Simulation summary

- ordered Al2S2Te0.5Se0.5 (#44): HISS calculated band gap 3.84 eV
- Li2YO6I (#148), under 8 GPa pressure: LDA calculated smallest direct gap 3.454 eV
- AgAlSiS4 (#82), (001) biaxial strain, ε = -0.5%: r2SCAN volume 22.0 Å³ per atom
- Mg3Lu (Fm-3m): SOGGA (remark: without LO-TO splitting) highest Γ-point phonon frequency 246 cm-1
- Cd3Sc3Bi3SeS2 (Cm): LDA volume 30.0 Å³ per atom
- Rb2PdF5 (#123), under 5 GPa pressure: r2SCAN volume change -14.54 %
- PtSi2 (#58): HSE06 density of states within about 0.2 eV of the Fermi energy 0.255 states/eV per atom
- tetragonal YNbO4 (I41/a), +1.5% uniaxial strain along [001]: PBEsol ΔE vs. the undeformed cell 1.549 meV atom⁻¹, uniaxial stress σ (positive in tension) 2.694 GPa